[HSE06 ΔSCF on r2SCAN+rVV10 geometries] amorphous SiO2 surface at a coverage of 4.1 Si-CH3 groups per nm², C atom (bonded to 2 H, C and Al; one of 3 alike) of intact adsorbed AlEt3, coverage = 0.69/nm2 (remark: not checked against measurements; one small patch, and a learned potential made the glass; at best metastable, as a reacted form is lower): C 1s BE shift from C bound to 2 H, C and Al in gas-phase TEAl = -1.74 eV
[r2SCAN with a full core hole] a-InGaZnO4, O atom (neighbours Zn at 1.89 Å (which has 4 O), Zn at 1.91 Å (4 O), In at 2.11 Å (6 O)), no defects, quench #4, broadening = 1 eV, energy calibrated to expt. ZnO peak (remark: not checked against measurements; a learned potential made the glass): oxygen K-edge photoabsorption cross section at peak 1 of 3 = 1.01 Mb, O K-edge XANES peak height (absolute cross section, 2nd of 3 peaks) = 0.57 Mb, σ_abs at the 3rd of 3 O K-edge peaks = 0.32 Mb